DFT results

Formula; Space group; System; Method; Remark; Summed spin population Σρ(Hf) [electrons]; Summed spin population Σρ(N) [electrons]; Summed spin population Σρ(O) [electrons]
HfO₂; Pca2₁; N incorporated on the O sublattice neighboring N incorporated on the O sublattice, charge +3, spin 1/2, on the O site with 3 Hf at a mean 2.10 Å and the O site with 4 Hf at a mean 2.18 Å, about C1 symmetry; r2SCAN on HSE06 geometries; the electron may be partly the host's own; 0.10; 0.76; 0.14